First-principles data

When W substituting for Hf in Mg3Hf2 (space group R-3m) (1 in 14) is calculated with DFT (r2SCAN), the electronic density of states near the Fermi level (within about 0.4 eV) is 0.604 states/eV per atom.
When L10 VIr (space group P4/mmm, No. 123) is calculated with DFT (r2SCAN), the electronic density of states near the Fermi level (within about 0.4 eV) is 1.029 states/eV per atom.
When monoclinic S1 Sc6 Se1 Te1 (space group Cm, No. 8) is calculated with SG4, the electronic density of states near the Fermi level (within about 0.4 eV) is 0.926 states/eV per atom.
We ran DFT (PBEsol) on a Ni_Ir center in hexagonal Co1 Ir1 Ru2 (space group P-6m2, No. 187) (25% Ni substitution) and found that its electronic density of states near the Fermi level (within about 0.4 eV) is 1.125 states/eV per atom, its degree of spin polarisation around E_F is 0.76 % and its largest on-site spin moment is 0.920 Bohr magnetons.
We ran vdW-DF-cx on a Zn_Cu center in tetragonal Ag1 Cu2 Ga2 (space group P4/mbm, No. 127) (1/12 substitution) and found that its electronic density of states near the Fermi level (within about 0.4 eV) is 0.219 states/eV per atom.
We ran hybrid DFT (HSE06) on an As_Pd center in pyrite-type palladium diselenide (1/8 substitution) and found that its electronic density of states near the Fermi level (within about 0.4 eV) is 0.423 states/eV per atom.
When TaMo2Se2Te4 (space group P3m1) is calculated with SCAN+rVV10, the electronic density of states near the Fermi level (within about 0.4 eV) is 0.484 states/eV per atom.
We ran DFT (r2SCAN) on a Sn_Ti^0 center in monoclinic S8 Sn1 Ti2 W1 (space group C2/m, No. 12) (supercell of 36 atoms) and found that its electronic density of states near the Fermi level (within about 0.4 eV) is 0.319 states/eV per atom.
When orthorhombic Fe6 Ga6 Hf1 (space group Immm, No. 71) is calculated with BEEF-vdW, the electronic density of states near the Fermi level (within about 0.4 eV) is 0.602 states/eV per atom, the degree of spin polarisation around E_F is -22.10 % and the largest on-site spin moment is 1.924 Bohr magnetons.
We ran DFT (PBEsol) on a Cu_Au center in hexagonal Au1 La1 Si1 (space group P6_3/mmc, No. 194) (12.5% Cu substitution) and found that its electronic density of states near the Fermi level (within about 0.4 eV) is 0.604 states/eV per atom.
We ran MS-B86bl on a Sn_P center in monoclinic As3 P2 Sb1 Sc6 (space group C2/m, No. 12) (1/6 substitution) and found that its electronic density of states near the Fermi level (within about 0.4 eV) is 0.214 states/eV per atom.
We ran DFT (PBEsol) on tetragonal Mn1 Ni2 Pt1 (space group I-4m2, No. 119) and found that its electronic density of states near the Fermi level (within about 0.4 eV) is 1.235 states/eV per atom and its largest on-site spin moment is 3.085 Bohr magnetons.